LAK on r²SCAN geometries predicts that an O atom (bonded to 2 In and 1 Ga at 1.84 to 2.12 Å) in non-crystalline In-Ga oxide of metal composition In:Ga = 1:2 (defect-free, melt-quenched sample 3) (remark: such values missed their lab check; a learned potential made the glass) has a C_Q (e²qQ/h) of ¹⁷O of 4.00 MHz.